formula  system  method  remark  result
amorphous In-Ga-Zn-O (In:Ga:Zn = 1:3:6)  O atom (bonded to 1 Ga and 2 Zn; 3.14 Å from the defect) at an O vacancy holding one H (charge +1; as H on metal; the missing O was bonded to 1 Ga and 3 Zn; nearest metals Zn at 1.6 Å, Ga at 2.3 Å, Zn at 2.5 Å, Ga at 3.0 Å and Zn at 3.2 Å)  r²SCAN  not checked against measurements; a learned potential made the glass; without the cell's charged background, about 0.2 eV higher per unit of positive charge; with the core hole its sign may differ  initial-state O 1s binding-energy shift (relative to its element's mean in the defect-free film) -0.09 eV; initial-state O 1s binding-energy shift (relative to the same atom without the defect) -0.14 eV
amorphous Ga2O3  O atom (bonded to 3 Ga; 2.53 Å from the defect) at interstitial H (charge -1; as H on metal; nearest metals Ga at 1.6 Å, Ga at 1.8 Å, Ga at 2.8 Å, Ga at 2.9 Å and Ga at 3.0 Å)  r²SCAN  not checked against measurements; a learned potential made the glass; usually not the lowest form at this charge; without the cell's charged background, about 0.2 eV higher per unit of positive charge; with the core hole its sign may differ  initial-state O 1s binding-energy shift (relative to its element's mean in the defect-free film) -0.50 eV; initial-state O 1s binding-energy shift (relative to the same atom without the defect) -0.22 eV
amorphous In-Ga oxide (In:Ga = 2:1)  O atom (bonded to 4 In; 2.94 Å from the defect) at interstitial H (charge +1; as a hydroxyl; nearest metals In at 2.3 Å, In at 2.6 Å, In at 2.7 Å, In at 2.7 Å and Ga at 3.0 Å)  r²SCAN  not checked against measurements; a learned potential made the glass; without the cell's charged background, about 0.2 eV higher per unit of positive charge; with the core hole its sign may differ  initial-state O 1s binding-energy shift (relative to its element's mean in the defect-free film) 0.00 eV; initial-state O 1s binding-energy shift (relative to the same atom without the defect) 0.02 eV
non-crystalline In-Zn oxide of metal composition In:Zn = 1:2  O atom (neighbours Zn at 1.99 Å (which has 4 O), Zn at 2.07 Å (4 O), In at 2.10 Å (5 O), In at 2.11 Å (5 O)), quenched sample no. 6, free of defects  r²SCAN  not checked against measurements; a learned potential made the glass  initial-state O 1s binding-energy shift (relative to its element's mean in the defect-free film) 0.19 eV
low-density a-InGaZnO<sub>4</sub> model with ρ = 5.24 g·cm⁻³  O atom (bonded to 2 Ga and 1 Zn; 2.97 Å from the defect) at an O vacancy holding one H (charge -1; as H on metal; the missing O was bonded to 2 In and 1 Zn; nearest metals In at 1.5 Å, In at 1.8 Å, Zn at 2.1 Å, Ga at 3.3 Å and Zn at 3.5 Å)  r²SCAN  not checked against measurements; a learned potential made the glass; it may ionize in a larger cell; metals trap two of the electrons, and in HSE06 such forms are almost never as stable as charge +1; without the cell's charged background, about 0.2 eV higher per unit of positive charge; with the core hole its sign may differ  initial-state O 1s binding-energy shift (relative to its element's mean in the defect-free film) -0.27 eV; initial-state O 1s binding-energy shift (relative to the same atom without the defect) 0.00 eV
non-crystalline In-Zn oxide of metal composition In:Zn = 1:3  O atom (bonded to 1 In and 3 Zn; 3.14 Å from the defect) at an O vacancy holding two H (charge +2; as one H on metal and a hydroxyl; the missing O was bonded to 4 Zn; nearest metals Zn at 1.9 Å, Zn at 1.9 Å, Zn at 2.1 Å, Zn at 3.2 Å and Zn at 3.4 Å)  r²SCAN  not checked against measurements; a learned potential made the glass; without the cell's charged background, about 0.2 eV higher per unit of positive charge; with the core hole its sign may differ  initial-state O 1s binding-energy shift (relative to its element's mean in the defect-free film) 0.41 eV; initial-state O 1s binding-energy shift (relative to the same atom without the defect) 0.14 eV
non-crystalline Ga-Zn oxide of metal composition Ga:Zn = 2:1  O atom (bonded to 2 Ga and 1 Zn; 3.52 Å from the defect) at interstitial H (charge +1; as a hydroxyl; nearest metals Ga at 2.3 Å, Ga at 2.4 Å, Ga at 2.6 Å, Zn at 2.6 Å and Zn at 3.0 Å)  r²SCAN  not checked against measurements; a learned potential made the glass; without the cell's charged background, about 0.2 eV higher per unit of positive charge; with the core hole its sign may differ  initial-state O 1s binding-energy shift (relative to its element's mean in the defect-free film) 0.02 eV; initial-state O 1s binding-energy shift (relative to the same atom without the defect) -0.24 eV
amorphous In-Ga-Zn-O (In:Ga:Zn = 1:1:4)  O atom (bonded to 4 Zn; 2.66 Å from the defect) at interstitial H (charge -1; as H on metal; nearest metals In at 1.8 Å, In at 2.1 Å, Zn at 2.2 Å, Zn at 2.4 Å and Zn at 3.2 Å)  r²SCAN  not checked against measurements; a learned potential made the glass; usually not the lowest form at this charge; without the cell's charged background, about 0.2 eV higher per unit of positive charge; with the core hole its sign may differ  initial-state O 1s binding-energy shift (relative to its element's mean in the defect-free film) 0.07 eV; initial-state O 1s binding-energy shift (relative to the same atom without the defect) -0.12 eV
non-crystalline In-Zn oxide of metal composition In:Zn = 1:5  O atom (of a hydroxyl; neighbours Zn at 1.99 Å (which has 4 O), Zn at 2.04 Å (4 O), Zn at 2.16 Å (5 O); H at 1.024 Å; 1.02 Å from the defect) at interstitial H (charge +1; as a hydroxyl; nearest metals Zn at 2.2 Å, Zn at 2.4 Å, Zn at 2.5 Å, Zn at 2.6 Å and Zn at 3.0 Å)  r²SCAN  not checked against measurements; a learned potential made the glass; includes a lasting rearrangement of the glass; without the cell's charged background, about 0.2 eV higher per unit of positive charge; with the core hole its sign may differ  initial-state O 1s binding-energy shift (relative to its element's mean in the defect-free film) 0.72 eV; initial-state O 1s binding-energy shift (relative to the same atom without the defect) 0.75 eV
amorphous In-Ga-Zn oxide (In:Ga:Zn = 3:2:1)  O atom (bonded to 3 In; 2.94 Å from the defect) at an O vacancy holding one H (charge +1; as H on metal; the missing O was bonded to 2 In, 1 Ga and 1 Zn; nearest metals Ga at 1.8 Å, Zn at 2.1 Å, In at 2.2 Å, In at 2.5 Å and In at 3.4 Å)  r²SCAN  not checked against measurements; a learned potential made the glass; without the cell's charged background, about 0.2 eV higher per unit of positive charge; with the core hole its sign may differ  initial-state O 1s binding-energy shift (relative to its element's mean in the defect-free film) -0.01 eV; initial-state O 1s binding-energy shift (relative to the same atom without the defect) 0.11 eV
non-crystalline In-Ga oxide of metal composition In:Ga = 3:1  O atom (neighbours Ga at 1.89 Å (which has 4 O), Ga at 1.97 Å (4 O), In at 2.23 Å (6 O), In at 2.43 Å (5 O); 3.97 Å from the defect) at an O vacancy (charge +2; the missing O was bonded to 2 In and 2 Ga; nearest metals Ga at 2.0 Å, Ga at 2.1 Å, In at 2.6 Å, In at 2.7 Å and In at 3.6 Å)  r²SCAN  not checked against measurements; a learned potential made the glass; without the cell's charged background, about 0.2 eV higher per unit of positive charge; with the core hole its sign may differ  initial-state O 1s binding-energy shift (relative to its element's mean in the defect-free film) 0.99 eV; initial-state O 1s binding-energy shift (relative to the same atom without the defect) 0.60 eV
amorphous In-Ga-Zn-O (In:Ga:Zn = 5:1:3)  O atom (bonded to 3 In and 1 Ga; 3.03 Å from the defect) at interstitial H (charge +1; as a hydroxyl; nearest metals In at 2.6 Å, In at 2.6 Å, In at 2.7 Å, In at 2.7 Å and In at 2.8 Å)  r²SCAN  not checked against measurements; a learned potential made the glass; without the cell's charged background, about 0.2 eV higher per unit of positive charge; with the core hole its sign may differ  initial-state O 1s binding-energy shift (relative to its element's mean in the defect-free film) -0.07 eV; initial-state O 1s binding-energy shift (relative to the same atom without the defect) -0.02 eV
amorphous In-Ga-Zn oxide (In:Ga:Zn = 3:1:1)  O atom (bonded to 1 In, 1 Ga and 1 Zn; 3.70 Å from the defect) at an O vacancy with one H 2.9 Å away (charge -1; as H on metal; the missing O was bonded to 2 In, 1 Ga and 1 Zn; the metals nearest to the vacant site are Ga at 1.4 Å, In at 2.0 Å, In at 2.2 Å, Zn at 2.4 Å and Ga at 3.2 Å)  r²SCAN  not checked against measurements; a learned potential made the glass; the structure isn't a minimum in HSE06; it may ionize in a larger cell; metals trap two of the electrons, and in HSE06 such forms are almost never as stable as charge +1; without the cell's charged background, about 0.2 eV higher per unit of positive charge; with the core hole its sign may differ  initial-state O 1s binding-energy shift (relative to its element's mean in the defect-free film) -0.20 eV; initial-state O 1s binding-energy shift (relative to the same atom without the defect) -0.02 eV
non-crystalline In-Ga oxide of metal composition In:Ga = 1:2  O atom (bonded to 1 In and 2 Ga; 3.99 Å from the defect) at an O vacancy with one H 4.3 Å away (charge +1; as H on metal; the missing O was bonded to 1 In and 2 Ga; the metals nearest to the vacant site are Ga at 1.9 Å, In at 2.0 Å, Ga at 2.3 Å, In at 2.9 Å and Ga at 3.5 Å)  r²SCAN  not checked against measurements; a learned potential made the glass; without the cell's charged background, about 0.2 eV higher per unit of positive charge; with the core hole its sign may differ  initial-state O 1s binding-energy shift (relative to its element's mean in the defect-free film) 0.16 eV; initial-state O 1s binding-energy shift (relative to the same atom without the defect) 0.00 eV
In<sub>2</sub>O<sub>3</sub> in the amorphous phase  O atom (bonded to 4 In; 3.73 Å from the defect) at an O vacancy holding one H (charge -1; as H on metal; the missing O was bonded to 3 In; nearest metals In at 1.7 Å, In at 1.9 Å, In at 2.2 Å, In at 3.3 Å and In at 3.7 Å)  r²SCAN  not checked against measurements; a learned potential made the glass; the structure isn't a minimum in HSE06; it may ionize in a larger cell; metals trap two of the electrons, and in HSE06 such forms are almost never as stable as charge +1; without the cell's charged background, about 0.2 eV higher per unit of positive charge; with the core hole its sign may differ  initial-state O 1s binding-energy shift (relative to its element's mean in the defect-free film) 0.01 eV; initial-state O 1s binding-energy shift (relative to the same atom without the defect) -0.12 eV
amorphous In-Ga-Zn-O (In:Ga:Zn = 2:1:2)  O atom (bonded to 2 In and 1 Ga; 3.24 Å from the defect) at interstitial H (charge -1; as H on metal; nearest metals In at 1.8 Å, In at 2.0 Å, Zn at 2.4 Å, Zn at 2.7 Å and In at 3.2 Å)  r²SCAN  not checked against measurements; a learned potential made the glass; usually not the lowest form at this charge; without the cell's charged background, about 0.2 eV higher per unit of positive charge; with the core hole its sign may differ  initial-state O 1s binding-energy shift (relative to its element's mean in the defect-free film) 0.04 eV; initial-state O 1s binding-energy shift (relative to the same atom without the defect) -0.20 eV
non-crystalline In-Ga oxide of metal composition In:Ga = 1:1  O atom (bonded to 2 In and 2 Ga; 2.88 Å from the defect) at interstitial H (charge -1; as H on metal; nearest metals Ga at 1.6 Å, In at 2.0 Å, Ga at 2.7 Å, In at 2.7 Å and Ga at 3.3 Å)  r²SCAN  not checked against measurements; a learned potential made the glass; usually not the lowest form at this charge; without the cell's charged background, about 0.2 eV higher per unit of positive charge; with the core hole its sign may differ  initial-state O 1s binding-energy shift (relative to its element's mean in the defect-free film) 0.64 eV; initial-state O 1s binding-energy shift (relative to the same atom without the defect) -0.02 eV
amorphous In-Ga-Zn-O (In:Ga:Zn = 1:2:1)  O atom (bonded to 3 Ga; 3.26 Å from the defect) at interstitial H (charge -1; as a hydroxyl; nearest metals Ga at 2.4 Å, Ga at 2.5 Å, In at 3.1 Å, Ga at 3.3 Å and Ga at 3.3 Å)  r²SCAN  not checked against measurements; a learned potential made the glass; metals trap two of the electrons, and in HSE06 such forms are almost never as stable as charge +1; includes a lasting rearrangement of the glass; without the cell's charged background, about 0.2 eV higher per unit of positive charge; with the core hole its sign may differ  initial-state O 1s binding-energy shift (relative to its element's mean in the defect-free film) 1.00 eV; initial-state O 1s binding-energy shift (relative to the same atom without the defect) 0.11 eV
non-crystalline In-Zn oxide of metal composition In:Zn = 5:1  O atom (bonded to 4 In; 3.23 Å from the defect) at an O vacancy (charge +2; the missing O was bonded to 2 In and 1 Zn; nearest metals Zn at 2.3 Å, In at 2.3 Å, In at 2.5 Å, Zn at 3.0 Å and Zn at 3.1 Å)  r²SCAN  not checked against measurements; a learned potential made the glass; without the cell's charged background, about 0.2 eV higher per unit of positive charge; with the core hole its sign may differ  initial-state O 1s binding-energy shift (relative to its element's mean in the defect-free film) 0.21 eV; initial-state O 1s binding-energy shift (relative to the same atom without the defect) 0.33 eV
amorphous In-Ga-Zn-O (In:Ga:Zn = 1:4:1)  O atom (bonded to 4 Ga; 3.45 Å from the defect) at interstitial H (charge -1; as a hydroxyl; nearest metals Ga at 2.4 Å, Ga at 2.6 Å, Zn at 2.7 Å, Ga at 2.8 Å and In at 3.0 Å)  r²SCAN  not checked against measurements; a learned potential made the glass; it may ionize in a larger cell; metals trap two of the electrons, and in HSE06 such forms are almost never as stable as charge +1; without the cell's charged background, about 0.2 eV higher per unit of positive charge; with the core hole its sign may differ  initial-state O 1s binding-energy shift (relative to its element's mean in the defect-free film) -0.07 eV; initial-state O 1s binding-energy shift (relative to the same atom without the defect) 0.13 eV
amorphous In-Ga-Zn-O (In:Ga:Zn = 4:1:1)  O atom (neighbours In at 2.18 Å (which has 5 O), In at 2.26 Å (5 O), In at 2.31 Å (6 O), In at 2.35 Å (5 O); 2.15 Å from the defect) at an O vacancy (charge +2; the missing O was bonded to 2 In and 1 Zn; nearest metals Zn at 1.9 Å, In at 1.9 Å, In at 2.3 Å, In at 3.1 Å and In at 3.2 Å)  r²SCAN  not checked against measurements; a learned potential made the glass; without the cell's charged background, about 0.2 eV higher per unit of positive charge; with the core hole its sign may differ  initial-state O 1s binding-energy shift (relative to its element's mean in the defect-free film) 0.15 eV; initial-state O 1s binding-energy shift (relative to the same atom without the defect) 0.36 eV
amorphous In-Ga-Zn-O (In:Ga:Zn = 2:3:1)  O atom (bonded to 3 In and 1 Ga; to 3 In and 1 Zn without the defect; 2.49 Å from the defect) at an O vacancy holding one H (charge +1; as H on metal; the missing O was bonded to 1 In, 1 Ga and 1 Zn; nearest metals In at 1.7 Å, Zn at 2.1 Å, Ga at 2.4 Å, In at 3.2 Å and In at 3.4 Å)  r²SCAN  not checked against measurements; a learned potential made the glass; includes a lasting rearrangement of the glass; without the cell's charged background, about 0.2 eV higher per unit of positive charge; with the core hole its sign may differ  initial-state O 1s binding-energy shift (relative to its element's mean in the defect-free film) 0.75 eV; initial-state O 1s binding-energy shift (relative to the same atom without the defect) 0.26 eV
non-crystalline Ga-Zn oxide of metal composition Ga:Zn = 1:1  O atom (bonded to 1 Ga and 2 Zn; 2.34 Å from the defect) at interstitial H (charge -1; as a hydroxyl; nearest metals Zn at 2.4 Å, Ga at 2.4 Å, Zn at 2.4 Å, Zn at 2.6 Å and Ga at 3.2 Å)  r²SCAN  not checked against measurements; a learned potential made the glass; metals trap two of the electrons; includes a lasting rearrangement of the glass; without the cell's charged background, about 0.2 eV higher per unit of positive charge; with the core hole its sign may differ  initial-state O 1s binding-energy shift (relative to its element's mean in the defect-free film) 0.04 eV; initial-state O 1s binding-energy shift (relative to the same atom without the defect) 0.16 eV
amorphous In-Zn oxide (In:Zn = 1:1)  O atom (bonded to 2 In and 1 Zn; 3.50 Å from the defect) at an O vacancy holding two H (charge +2; as one H on metal and a hydroxyl; the missing O was bonded to 3 In; nearest metals In at 1.9 Å, In at 2.3 Å, In at 2.7 Å, Zn at 3.3 Å and Zn at 3.4 Å)  r²SCAN  not checked against measurements; a learned potential made the glass; includes a lasting rearrangement of the glass; without the cell's charged background, about 0.2 eV higher per unit of positive charge; with the core hole its sign may differ  initial-state O 1s binding-energy shift (relative to its element's mean in the defect-free film) -0.32 eV; initial-state O 1s binding-energy shift (relative to the same atom without the defect) -0.13 eV
non-crystalline Ga-Zn oxide of metal composition Ga:Zn = 5:1  O atom (bonded to 2 Ga and 1 Zn; 3.07 Å from the defect) at interstitial H (charge -1; as a hydroxyl; nearest metals Ga at 2.5 Å, Ga at 2.5 Å, Ga at 2.5 Å, Zn at 2.6 Å and Ga at 3.2 Å)  r²SCAN  not checked against measurements; a learned potential made the glass; metals trap two of the electrons; without the cell's charged background, about 0.2 eV higher per unit of positive charge; with the core hole its sign may differ  initial-state O 1s binding-energy shift (relative to its element's mean in the defect-free film) -0.75 eV; initial-state O 1s binding-energy shift (relative to the same atom without the defect) -0.21 eV
non-crystalline Ga-Zn oxide of metal composition Ga:Zn = 1:5  O atom (neighbours Zn at 1.96 Å (which has 4 O), Zn at 1.99 Å (3 O), Zn at 2.06 Å (4 O), Zn at 2.10 Å (5 O); 2.49 Å from the defect) at an O vacancy (charge 0; the missing O was bonded to 1 Ga and 2 Zn; nearest metals Zn at 1.6 Å, Zn at 1.6 Å, Ga at 1.6 Å, Zn at 3.2 Å and Zn at 3.4 Å)  r²SCAN  not checked against measurements; a learned potential made the glass; with the core hole its sign may differ  initial-state O 1s binding-energy shift (relative to its element's mean in the defect-free film) -0.12 eV; initial-state O 1s binding-energy shift (relative to the same atom without the defect) 0.34 eV
amorphous In-Ga-Zn-O (In:Ga:Zn = 3:1:2)  O atom (bonded to 2 In and 1 Zn; to 3 In and 1 Zn without the defect; 3.29 Å from the defect) at an O vacancy (charge 0; the missing O was bonded to 4 In; nearest metals In at 2.0 Å, In at 2.1 Å, In at 2.2 Å, In at 2.6 Å and Ga at 3.5 Å)  r²SCAN  not checked against measurements; a learned potential made the glass; includes a lasting rearrangement of the glass; with the core hole its sign may differ  initial-state O 1s binding-energy shift (relative to its element's mean in the defect-free film) -0.41 eV; initial-state O 1s binding-energy shift (relative to the same atom without the defect) -0.03 eV
non-crystalline In-Zn oxide of metal composition In:Zn = 2:1  O atom (bonded to 3 In; 3.64 Å from the defect) at an O vacancy holding one H (charge +1; as H on metal; the missing O was bonded to 3 In; nearest metals In at 2.0 Å, In at 2.3 Å, In at 3.4 Å, In at 3.6 Å and In at 3.8 Å)  r²SCAN  not checked against measurements; a learned potential made the glass; without the cell's charged background, about 0.2 eV higher per unit of positive charge; with the core hole its sign may differ  initial-state O 1s binding-energy shift (relative to its element's mean in the defect-free film) -0.63 eV; initial-state O 1s binding-energy shift (relative to the same atom without the defect) -0.07 eV
amorphous In-Ga-Zn-O (In:Ga:Zn = 5:1:6)  O atom (bonded to 1 Ga and 3 Zn; 3.68 Å from the defect) at an O vacancy (charge 0; the missing O was bonded to 2 In and 2 Zn; nearest metals In at 1.8 Å, In at 1.9 Å, Zn at 2.0 Å, Zn at 2.6 Å and Ga at 3.7 Å)  r²SCAN  not checked against measurements; a learned potential made the glass; with the core hole its sign may differ  initial-state O 1s binding-energy shift (relative to its element's mean in the defect-free film) -0.53 eV; initial-state O 1s binding-energy shift (relative to the same atom without the defect) -0.27 eV
amorphous In-Ga-Zn-O (In:Ga:Zn = 1:1:2)  O atom (bonded to 2 In and 1 Ga; 3.79 Å from the defect) at an O vacancy holding two H (charge +2; as one H on metal and a hydroxyl; the missing O was bonded to 1 Ga and 2 Zn; nearest metals Ga at 1.9 Å, Zn at 2.0 Å, Zn at 2.5 Å, Ga at 3.3 Å and Zn at 3.4 Å)  r²SCAN  not checked against measurements; a learned potential made the glass; without the cell's charged background, about 0.2 eV higher per unit of positive charge; with the core hole its sign may differ  initial-state O 1s binding-energy shift (relative to its element's mean in the defect-free film) -0.02 eV; initial-state O 1s binding-energy shift (relative to the same atom without the defect) 0.09 eV
amorphous In-Ga-Zn-O (In:Ga:Zn = 2:1:3)  O atom (bonded to 1 In and 3 Zn; 3.38 Å from the defect) at an O vacancy holding one H (charge -1; as H on metal; the missing O was bonded to 2 In and 2 Zn; nearest metals Zn at 1.7 Å, In at 1.8 Å, Zn at 2.0 Å, In at 2.4 Å and In at 3.5 Å)  r²SCAN  not checked against measurements; a learned potential made the glass; it may ionize in a larger cell; metals trap two of the electrons, and in HSE06 such forms are almost never as stable as charge +1; without the cell's charged background, about 0.2 eV higher per unit of positive charge; with the core hole its sign may differ  initial-state O 1s binding-energy shift (relative to its element's mean in the defect-free film) 0.16 eV; initial-state O 1s binding-energy shift (relative to the same atom without the defect) 0.10 eV